SnGeO4, (100) film, about 10 Å thick ({110} on the underlying tetragonal axes), with Te for the outermost O
functional: GGA-PBEsol
remark: doubtful
DOS near EF (about ±0.2 eV): 0.118 states/eV per atom

manganese ruthenium platinum phosphide (Mn2RuPtP2) (Pmn21, #31), (1 0 0) slab, d_slab = 7.3 Å
functional: r²SCAN
DOS near EF (about ±0.2 eV): 0.557 states/eV per atom
DOS spin polarization near EF: -4.03 %
maximum spin magnetic moment on a single atom: 3.555 μB

HfZrTiN3 (Imm2), (010) surface, 6.7 Å film
functional: GGA-PBEsol
DOS near EF (about ±0.2 eV): 0.329 states/eV per atom

titanium sulfide (Ti3S4) (P63/m, #176), (0001) slab, d_slab = 8.4 Å
functional: GGA-PBEsol
DOS near EF (about ±0.2 eV): 0.761 states/eV per atom

Fe, (110) thin film, thickness ≈ 11 Å, Rh substituted for the outermost Fe
functional: GGA-PBEsol
remark: doubtful
DOS near EF (about ±0.2 eV): 1.493 states/eV per atom
DOS spin polarization near EF: 1.30 %
maximum spin magnetic moment on a single atom: 1.612 μB

Ti2VCN2 (P3m1)
functional: r²SCAN
DOS near EF (about ±0.2 eV): 0.427 states/eV per atom

PbSiGe2(0 1 0) surface (Cm, #8), d_slab = 6.3 Å
functional: LDA
DOS near EF (about ±0.2 eV): 0.334 states/eV per atom

Mg4InSb (R-3m)
functional: GGA-PBEsol
remark: doubtful
DOS near EF (about ±0.2 eV): 0.236 states/eV per atom